Task: estimate the r2SCAN+D3(BJ) result for the monoclinic SrYAuSe₃ (010) surface (P2₁/m, No. 11) (4.1 Å film).
Answer: ionization potential 5.23 eV

Task: estimate the DFT (r2SCAN) result for the trigonal RbGeSbBr₆ (112̄0) surface (P312, No. 149) (3.6 Å film).
Answer: ionization potential 6.21 eV

Q: What does HISS give for the monoclinic SrTcO₃ (100) surface (C2/m, No. 12) (6.1 Å film)?
A: The ionization potential is 4.36 eV.

Q: What does DFT (LDA) give for the orthorhombic ordered Sn₀.₇₅Ge₀.₂₅O₂ (001) surface (Immm, No. 71) (10.0 Å film)?
A: The ionization potential is 7.38 eV.

Task: estimate the rVV10 result for a sheet of Re2SSe3 (P-1) (3 layers).
Answer: ionization potential 5.37 eV

Q: What does DFT (r2SCAN) give for a (010) slab of monoclinic Ba₂SiO₄ (dibarium silicate) (P2₁/m, No. 11) (11.4 Å film)?
A: The ionization potential is 5.38 eV.

Q: What does DFT-PBEsol give for the monoclinic ordered Mg₀.₂₅Zn₀.₇₅O (010) surface (P2₁/m, No. 11) (6.0 Å film) (remark: doubtful: the cell isn't fully relaxed)?
A: The ionization potential is 5.06 eV.

Q: What does hybrid DFT (HSE06) give for the (010) surface of SrSiO3 (Pna21) (5.6 Å film)?
A: The ionization potential is 6.25 eV.

Task: estimate the DFT-PBEsol result for the tetragonal CsKPdH₂ (110) surface (I4mm, No. 107) (12.0 Å film).
Answer: ionization potential 2.97 eV

Q: What does DFT-PBEsol give for the (11-20) surface of HgAs2 (P-3m1) (9.2 Å film)?
A: The ionization potential is 4.71 eV.

Task: estimate the DFT-PBEsol result for a neutral Pb vacancy in a sheet of CaPb2Br6 (27-atom cell).
Answer: ionization potential 6.76 eV

Q: What does HSEsol give for the monoclinic PbSbO₂I (010) surface (P2₁/m, No. 11) (10.6 Å film)?
A: The ionization potential is 5.99 eV.

Task: estimate the mTASK result for the (010) surface of MgCdSSe (Pmc21) (14.4 Å film).
Answer: ionization potential 6.40 eV

Q: What does r2SCAN+D3(BJ) give for a freestanding sheet of trigonal ordered In₀.₅Ga₀.₅Te (P3̄m1, No. 164) (1 layer) (remark: doubtful)?
A: The ionization potential is 5.66 eV.

Task: estimate the DFT-PBEsol result for the orthorhombic SrGeOSe₂ (100) surface (P2₁2₁2₁, No. 19) (9.3 Å film).
Answer: ionization potential 5.41 eV

Q: What does r2SCAN+D3(BJ) give for the orthorhombic BeZnS₂ (100) surface (Pna2₁, No. 33) (12.4 Å film)?
A: The ionization potential is 6.44 eV.